r2SCAN+D3(BJ)-ATM run on monoclinic zinc indium fluoride ZnInF₅ in No. 15 finished: computed widest gap near the Fermi level = 3.838 eV, computed gap between filled and empty levels = 3.838 eV
r2SCAN meta-GGA run on monoclinic lanthanum gallium selenide LaGaSe₂ in No. 6 finished: computed widest gap near the Fermi level = 0.612 eV, computed gap between filled and empty levels = 0.612 eV
HSE06 hybrid DFT run on monoclinic CrF₅K₂O in No. 15, neutral vacancy on the K sublattice, 36-atom cell (remark: doubtful: the result may owe much to the strain of another method's geometry) finished: computed widest gap near the Fermi level = 1.366 eV, computed gap between filled and empty levels = 0.394 eV
PBE0 run on ZrGeO4 in I41/a, Sc substituting for Ge, 1 in 8 (remark: doubtful: the run may have ended in a false, metastable or unconverged electronic or spin state) finished: computed widest gap near the Fermi level = 5.389 eV, computed gap between filled and empty levels = 0.000 eV, largest spin moment on one atom = 0.128 μB
GW (G₀W₀@HSE06) run on rhombohedral ordered Mg₁.₅Zn₀.₅GeO₄ in No. 166 finished: computed widest gap near the Fermi level = 5.619 eV, computed gap between filled and empty levels = 5.619 eV
HISS run on rhombohedral lanthanum molybdenum oxide La₃MoO₆ in No. 148 (remark: not the ground state) finished: computed widest gap near the Fermi level = 3.400 eV, computed gap between filled and empty levels = 3.400 eV, largest spin moment on one atom = 2.099 μB
DD-RSH-CAM run on Ba2ZnAsSb in P21/m, Se substituting for As, 12.5% Se (remark: doubtful: a hybrid seldom loses a moment, so this one has probably kept a false state from its start) finished: computed widest gap near the Fermi level = 0.756 eV, computed gap between filled and empty levels = 0.000 eV, net spin moment of the cell = 0.000 μB, largest spin moment on one atom = 0.000 μB
HSE06 hybrid DFT run on cubic Cs₂SeCl₆ (cesium hexachloroselenate) in No. 225 finished: computed widest gap near the Fermi level = 3.393 eV, computed gap between filled and empty levels = 3.393 eV
r2SCAN+D3(BJ) run on Na5HCl4 in I4/mmm, neutral F interstitial, 30-atom cell finished: computed widest gap near the Fermi level = 5.050 eV, computed gap between filled and empty levels = 0.000 eV
HISS run on α-PbO2-type germanium dioxide, B substituting for Ge, 1 in 8 (remark: doubtful) finished: computed widest gap near the Fermi level = 2.905 eV; vs observed: undoped GeO2 (rutile, P42/mnm): optical gap = 5.35 eV (direct-allowed transition)
HSE06 hybrid DFT run on Ba2MgB2S6 in C2/m, neutral Ba interstitial, 33-atom cell finished: computed widest gap near the Fermi level = 2.870 eV, computed gap between filled and empty levels = 2.870 eV
r2SCAN meta-GGA run on monoclinic indium gallium aluminum arsenide In₄GaAl₂As₇ in No. 8, Si substituting for As (site 3 of 7), 1 in 21 finished: computed widest gap near the Fermi level = 0.803 eV, computed gap between filled and empty levels = 0.000 eV
GW (G₀W₀@r2SCAN) run on MgAl2O4 spinel in Fd-3m finished: computed widest gap near the Fermi level = 8.161 eV, computed gap between filled and empty levels = 8.161 eV
MN15 run on orthorhombic Cl₉Cs₅Nb₂S₄ in No. 71, Mo substituting for Nb, 1 in 4 finished: computed widest gap near the Fermi level = 3.240 eV, computed gap between filled and empty levels = 3.240 eV, net spin moment of the cell = 1 μB, largest spin moment on one atom = 0.984 μB
HSE06 hybrid DFT run on monoclinic Pb₇STe₆ in No. 12, neutral vacancy on the Pb sublattice (site 3 of 4), 42-atom cell finished: computed widest gap near the Fermi level = 1.265 eV, computed gap between filled and empty levels = 0.000 eV
HSE06 hybrid DFT run on BaPdS2 in Cmcm, O substituting for S, 1 in 16 finished: computed widest gap near the Fermi level = 1.464 eV, computed gap between filled and empty levels = 1.464 eV